First-principles data

- trigonal HgGeS (space group P3m1, no. 156): r2SCAN+rVV10 and r2SCAN (remark: signs depend on the cell's orientation) piezoelectric stress coefficient (e15) 0.07 C/m², piezoelectric stress coefficient (e22) -0.31 C/m², piezoelectric stress coefficient (e31) -0.18 C/m², piezoelectric stress coefficient (e33) 0.44 C/m²
- rhombohedral Ag3WO3F3 (space group R3, no. 146): r²SCAN (remark: signs depend on the cell's orientation) piezoelectric stress coefficient (e11) 0.11 C/m², piezoelectric stress coefficient (e14) 0.19 C/m², piezoelectric stress coefficient (e15) -0.35 C/m², piezoelectric stress coefficient (e22) -0.12 C/m², piezoelectric stress coefficient (e31) -0.97 C/m², piezoelectric stress coefficient (e33) -0.19 C/m²